| formula | symmetry | theory | remark | hole eff. mass (directional harmonic avg.) [m0] |
|---|---|---|---|---|
| tetragonal YAlO3 | I4/mcm | AM05 | doubtful | 0.981 |